Formula	Symmetry	Theory	Result
orthorhombic CeNi	Cmcm	r2SCAN	partial DOS of Ce 5d states at EF per eV and Ce atom 0.78; partial DOS of Ce 4f states at EF per eV and Ce atom 2.50; partial DOS of Ni 3d states at EF per eV and Ni atom 0.28
monoclinic U3Ni2P4	C2/m	r2SCAN	partial DOS of U 6d states at EF per eV and U atom 0.25; partial DOS of U 5f states at EF per eV and U atom 1.20; partial DOS of Ni 3d states at EF per eV and Ni atom 0.65; partial DOS of P 3p states at EF per eV and P atom 0.19